Crystal  Symmetry  Case  Theory  Remark  Result
NiAlGe  F-43m  -  LDA  -  N(E) within ~0.2 eV of EF 0.333 states/eV per atom; Fermi-surface average of vF 9.048 10⁵ m/s
V2B  I4/mcm  -  RPA@r²SCAN  -  formation energy from the elements -0.57 eV atom⁻¹
Li4RhO4 (lithium rhodium oxide)  I4/m  -  r2SCAN  -  bulk elastic modulus 69 GPa
KTl2TaSe4 (potassium thallium tantalum selenide)  I-42m  at the lattice parameters of RbTl2TaSe4  PBEsol  -  bulk elastic modulus 17 GPa
Ti8Ni intermetallic  I4/mmm  -  LDA  doubtful: it includes the strain energy of another functional's geometry  formation energy from the elements -0.01 eV atom⁻¹
Ni2SnBi  P3m1  -  SevenNet-l3i5 (machine-learned potential)  -  Hill shear modulus 32.32 GPa; VRH-averaged elastic modulus E 87.50 GPa; stiffness matrix element C11 138.2 GPa; stiffness matrix element C12 96.70 GPa; stiffness matrix element C13 74.44 GPa; stiffness matrix element C33 133.4 GPa
CuSnO2 (copper tin oxide)  C2/m  -  HSE06+D3(BJ)  -  calculated electronic band gap 1.98 eV
Br2Cl4CsPtRb  I-4m2  -  LDA  -  CBM effective mass 0.60 m_0